We ran HSE06 on r2SCAN geometries on a Ga atom (bonded to 4 O; 3.50 Å from the defect) at interstitial H (charge -1; as a hydroxyl; nearest metals Zn at 2.6 Å, Zn at 2.7 Å, Zn at 2.8 Å, In at 2.9 Å and In at 3.3 Å) in non-crystalline InGaZnO4 formed by cooling at 270 kelvin per picosecond (remark: such values missed their lab check; a learned potential made the glass; metals trap two of the electrons, and in HSE06 such forms are almost never as stable as charge +1; includes a lasting rearrangement of the glass) and found that its quadrupole interaction constant C_Q of the ⁷¹Ga nucleus is -25.4 MHz.